First-principles data

phonons alone in r²SCAN, at 300 K run on Ti8C3N2 in C2/m finished: electron MFP at room temperature (r²SCAN, incl. SOC correction if any) = 5.9 nm, r2SCAN electron-phonon resistivity at room temperature, SOC-corrected where applicable = 36.47 μΩ·cm
phonons alone in r²SCAN, at 300 K run on DyNi2B2 in C2/c, monoclinic finished: electron MFP at room temperature (r²SCAN, incl. SOC correction if any) = 4.1 nm, r2SCAN electron-phonon resistivity at room temperature, SOC-corrected where applicable = 43.41 μΩ·cm
phonons alone in r²SCAN, at 300 K run on V4GaC3 in P63/mmc finished: electron MFP at room temperature (r²SCAN, incl. SOC correction if any) = 6.9 nm, phonon-limited electrical resistivity at room temperature = 33.36 μΩ·cm
phonons alone in r²SCAN, at 300 K run on Nb5N6 in P63/mcm, hexagonal finished: electron MFP at room temperature (r²SCAN, incl. SOC correction if any) = 1.3 nm, r2SCAN electron-phonon resistivity at room temperature, SOC-corrected where applicable = 157.30 μΩ·cm
the Boltzmann equation for a metal (on r²SCAN's electron-phonon coupling, with PBEsol's spin-orbit correction) run on Pt3Ag5 in R-3m, rhombohedral finished: electron MFP at room temperature (r²SCAN, incl. SOC correction if any) = 18.4 nm, r2SCAN electron-phonon resistivity at room temperature, SOC-corrected where applicable = 8.07 μΩ·cm, line resistivity at 8 nm linewidth and 300 K (square cross-section, r2SCAN with any spin-orbit coupling correction) = 17.5 μΩ·cm, Drude relaxation time at room temperature (r2SCAN, with any spin-orbit correction) = 25.0 fs, ρ_max/ρ_min over crystal directions = 1.06, phonon-limited electrical resistivity at room temperature in the lowest-resistivity direction = 7.91 μΩ·cm
the Boltzmann equation for a metal (on r²SCAN's electron-phonon coupling, with PBEsol's spin-orbit correction) run on Ta2NbAu2 in I4/mmm, tetragonal finished: electron MFP at room temperature (r²SCAN, incl. SOC correction if any) = 4.0 nm, phonon-limited electrical resistivity at room temperature = 35.56 μΩ·cm, line resistivity at 8 nm linewidth and 300 K (square cross-section, r2SCAN with any spin-orbit coupling correction) = 43.1 μΩ·cm, Drude relaxation time at room temperature (r2SCAN, with any spin-orbit correction) = 8.5 fs, resistivity anisotropy ρ_max/ρ_min (r2SCAN, with any spin-orbit correction) = 1.68, minimum over directions of the phonon-limited resistivity ρ at room temperature (r2SCAN, with SOC correction if any) = 30.75 μΩ·cm
phonons alone in r²SCAN, at 300 K run on ScRhSi2 in Pnma, orthorhombic finished: electron MFP at room temperature (r²SCAN, incl. SOC correction if any) = 9.7 nm, phonon-limited electrical resistivity at room temperature = 41.25 μΩ·cm
phonons alone in r²SCAN, at 300 K run on Mg5Rh6Ge in Immm, orthorhombic finished: electron MFP at room temperature (r²SCAN, incl. SOC correction if any) = 19.1 nm, phonon-limited electrical resistivity at room temperature = 6.43 μΩ·cm